Computed values

When gamma-Cu₂O₇V₂ is calculated with r2SCAN, the isochoric specific heat at 298 K is 0.594 J/(g K).
We ran r2SCAN+U on the sodium cobalt fluoride NaCoF₃ (Cmcm, No. 63) and found that its isochoric specific heat at 298 K is 0.786 J/(g K).
We ran r2SCAN on the lithium yttrium bismuth selenide Li₄Y₃BiSe₈ (R-3m, No. 166) and found that its isochoric specific heat at 298 K is 0.337 J/(g K).
When Ag₂AsNa₄P (Amm2, No. 38) is calculated with r2SCAN, the isochoric specific heat at 298 K is 0.462 J/(g K).
We ran r2SCAN+rVV10 on C6H12N2S2 (P21/c) and found that its isochoric specific heat at 298 K is 1.02 J/(g K).
We ran r2SCAN+U on the calcium manganese oxide Ca₃MnO₄ (C2/m, No. 12) and found that its isochoric specific heat at 298 K is 0.703 J/(g K).
We ran r2SCAN on the calcium zinc phosphide Ca₂ZnP₂ (Cmc2₁, No. 36) and found that its isochoric specific heat at 298 K is 0.553 J/(g K).
When the sodium erbium chloride NaErCl₄ (P2/c, No. 13) is calculated with r2SCAN+rVV10, the isochoric specific heat at 298 K is 0.427 J/(g K).
When Ca₂O₄Si (P2₁/c, No. 14) is calculated with r2SCAN, the isochoric specific heat at 298 K is 0.731 J/(g K).
When AsBiO₃ (P2₁/c, No. 14) is calculated with r2SCAN+rVV10, the isochoric specific heat at 298 K is 0.299 J/(g K).
When MnTiO3 (Cmcm) is calculated with r2SCAN+U, the isochoric specific heat at 298 K is 0.630 J/(g K).
We ran r2SCAN+rVV10 on ClH₆N₂Tl (C2/c, No. 15) and found that its isochoric specific heat at 298 K is 0.495 J/(g K).
When RhSbS4 (C2/m) is calculated with r2SCAN+rVV10, the isochoric specific heat at 298 K is 0.375 J/(g K).
When intermetallic Zr₂Pt₂GaBi (I-42d, No. 122) is calculated with r2SCAN, the isochoric specific heat at 298 K is 0.168 J/(g K).
When B₂Ba₂CdO₆ (C2/m, No. 12) is calculated with r2SCAN, the isochoric specific heat at 298 K is 0.385 J/(g K).
We ran r2SCAN on Cs₂O₄S (Pnma, No. 62) and found that its isochoric specific heat at 298 K is 0.353 J/(g K).